First-principles data

According to rev-vdW-DF2, MoF₆(g) + 3 HCHO(g) → Mo(s) + 3 CO(g) + 6 HF(g) (remark: this method missed its lab check, putting depositions too far uphill) has a ΔEel for the reaction of 2.68 eV, a ΔG at 200 °C with each gas at 1 bar of -0.82 eV, a ΔG at 300 °C with each gas at 1 bar of -1.52 eV and a ΔG at 400 °C with each gas at 1 bar of -2.22 eV.
At the rev-vdW-DF2 level, the reaction RuCp2(g) + 1/3 (CH3)3CNH2(g) → Ru(s) + 2 CpH(g) + 1/3 CH3CCH(g) + 1/3 HCN(g) (remark: this method missed its lab check, putting depositions too far uphill) shows a ΔEel for the reaction of 1.85 eV, a ΔG at 200 °C with each gas at 1 bar of 0.50 eV, a ΔG at 300 °C with each gas at 1 bar of 0.25 eV and a ΔG at 400 °C with each gas at 1 bar of 0.01 eV.
According to RPBE//rev-vdW-DF2, the reaction Rh(hfac)(CO)2(g) + 7/4 O2(g) → Rh(s) + 5/2 CF2O(g) + 1/2 CO2(g) + 4 CO(g) + HF(g) (hfac: hexafluoroacetylacetonate) (remark: this method missed its lab check, putting depositions too far uphill) has a ΔEel for the reaction of -4.43 eV, a ΔG at 200 °C with each gas at 1 bar of -8.74 eV, a ΔG at 300 °C with each gas at 1 bar of -9.56 eV and a ΔG at 400 °C with each gas at 1 bar of -10.38 eV.
At the optB88-vdW//rev-vdW-DF2 level, the reaction Ir(EtCp)(chd)(g) + 9/4 CH3OH(g) → Ir(s) + 13/2 C2H4(g) + 9/4 CO(g) (chd: 1,3-cyclohexadiene) (remark: this method missed its lab check, putting depositions too far uphill) shows a ΔEel for the reaction of 4.19 eV, a ΔG at 200 °C with each gas at 1 bar of -0.79 eV, a ΔG at 300 °C with each gas at 1 bar of -1.70 eV and a ΔG at 400 °C with each gas at 1 bar of -2.61 eV.